First-principles data

Q: What does r²SCAN give for the monoclinic Ni<sub>3</sub>Al<sub>2</sub>Sb<sub>2</sub>(010) surface (Cm, monoclinic) (film thickness 9.8 Å) (remark: doubtful: it includes the strain energy of another functional's geometry)?
A: The E<sub>surf</sub> is 1.3 J/m2.

Task: estimate the PET-MAD-S 1.6 (machine-learned potential) result for the tetragonal SrCu<sub>2</sub>As<sub>2</sub>(101) surface (I4/mmm, tetragonal) (film thickness 3.9 Å).
Answer: E<sub>surf</sub> 0.8 J/m2

Q: What does PET-OMat-S (machine-learned potential) give for the hexagonal NiPt(11-20) surface (P-6m2, hexagonal) (film thickness 5.4 Å)?
A: The E<sub>surf</sub> is 2.1 J/m2.

Q: What does PBE give for the (101) surface of tetragonal manganese distannide (MnSn<sub>2</sub>) (I4/mcm, tetragonal) (film thickness 4.1 Å) (remark: doubtful: it includes the strain energy of another functional's geometry)?
A: The E<sub>surf</sub> is 0.6 J/m2.

Task: estimate the PET-OMat-S (machine-learned potential) result for the monoclinic HfVO<sub>4</sub>(100) surface (P2<sub>1</sub>, monoclinic) (film thickness 14.4 Å).
Answer: E<sub>surf</sub> 1.2 J/m2

Q: What does r²SCAN give for the monoclinic Ag<sub>3</sub>In(100) surface (C2/m, monoclinic) (film thickness 15.1 Å) (remark: doubtful: it includes the strain energy of another functional's geometry)?
A: The E<sub>surf</sub> is 0.7 J/m2.

Q: What does PBEsol give for the monoclinic MgZnO<sub>2</sub>(010) surface (C2/m, monoclinic) (film thickness 6.0 Å)?
A: The E<sub>surf</sub> is 1.9 J/m2.

Q: What does PBE give for the hexagonal NbMoN<sub>2</sub>(11-20) surface (P-6m2, hexagonal) (film thickness 8.9 Å)?
A: The E<sub>surf</sub> is 1.6 J/m2.

Task: estimate the PBE result for the orthorhombic NbMoAs<sub>2</sub>(100) surface (Imm2, orthorhombic) (film thickness 10.0 Å) (remark: doubtful: it includes the strain energy of another functional's geometry).
Answer: E<sub>surf</sub> 1.9 J/m2

Q: What does PET-OMat-S (machine-learned potential) give for the CuPt-ordered GaAlAs<sub>2</sub>(11-20) surface (film thickness 12.0 Å)?
A: The E<sub>surf</sub> is 0.6 J/m2.

Q: What does PBEsol give for the B31 nickel monosilicide(001) surface (film thickness 5.6 Å) (remark: doubtful: it includes the strain energy of another functional's geometry)?
A: The E<sub>surf</sub> is 2.1 J/m2.

Task: estimate the PET-OMat-S (machine-learned potential) result for the cubic PbGe(110) surface (F-43m, cubic) (film thickness 11.4 Å).
Answer: E<sub>surf</sub> 0.5 J/m2